Computed values

At the r2SCAN+U level, GdMn3V4O12 in Im-3 shows a mass per unit volume of 5.78 g/cm3 and an energy relative to competing phases of 40 meV per atom.
According to r²SCAN, the (211) facet of Nb6OsPd in No. 139 has a specific surface energy of 2.59 J/m^2.